Crystal	Symmetry	System	Theory	Remark	Result
AuNi5Te8	I-4m2	-	r2SCAN	-	lattice parameter a 7.680 Å; c-axis lattice parameter 10.86 Å
AgMo6	Fmmm	(010) face, 11.0 Å film	r2SCAN	-	surface energy 2.57 J/m^2
AgO3Pd	Cmmm	substitutional N on the O site (N_O) (3-fold site), 1 in 18	PBEsol	-	ΔE_sub 2.45 eV
Au4CaSc	-	(110)-oriented film, about 10 Å thick, with Cu for the outermost Au	HISS	-	calculated VBM–CBM gap 0.00 eV
Pt4S5Te3	Pm	-	HSE06+D3(BJ)	doubtful: it includes the strain energy of another functional's geometry	formation energy -0.46 eV/atom
Zr2TiN	Immm	-	PBEsol	-	aggregate shear-wave velocity VS 3.379 km/s; Debye temperature ΘD from the average sound velocity 441.6 K
H6RhY	R-3m	substitutional La on the Y site (La_Y), 1 in 8	PBEsol	-	ΔE_sub -0.38 eV
Rb3NiO2	P42/mnm	(100) surface, 9.3 Å film	HSE06	doubtful	EA 1.21 eV
AgAl5Se8	P-42m	-	evGW0@r2SCAN	-	calculated VBM–CBM gap 2.70 eV
CuAu-type IrNb	-	(101) face, 11.4 Å film	HSE06	doubtful: the cells may differ in a second way, such as a distortion that only some of them made, so their differences needn't come from the stated change	DOS within ~0.2 eV of EF 0.467 states/eV per atom
AuN2SbTi4	P-6m2	substitutional Pb on the Sb site (Pb_Sb), 1 in 4	HSE06	-	ΔE_sub 0.54 eV
KTe4Y	P4/nbm	-	r2SCAN	-	conduction-band effective mass 0.50 m₀